Computed values

## delafossite CuInO2 (R-3m), (10-10) surface, 4.8 Å film
DFT-PBEsol results
calculated band gap Eg: 0.00 eV